Calculated properties

Compound, Space group, System, Theory, Electron affinity [eV]
Cu4O3, I41/amd, "(112) surface, ending in half a plane of Cu2O2 over Cu2O, from the bulk band edges", r²SCAN, 4.73
BiSiTe3(0001) surface, R-3, "3 Te termination above Si, from the bulk band edges", r²SCAN+rVV10, 4.01
C12H10Cl3N2Sb(1-11) surface, P-1, "H (out of CH2) termination above HCl, H, H, half a layer of C4H2, C2Cl, CH (out of CH2) and C, from the bulk band edges", r²SCAN+rVV10, 3.62
FeSi-type RuGe(110) surface, -, "Ge termination above RuGe, from the bulk band edges", r²SCAN, 4.84